Simulation summary

At the DFT-r2SCAN level, rhombohedral Cu5Si [R32] shows a total magnetic moment per atom of 0.0 μ_B/atom.
At the r2SCAN+rVV10 level, cubic Zr4Zn2N [Fd-3m] shows an average volume per atom of 17 Å3/atom.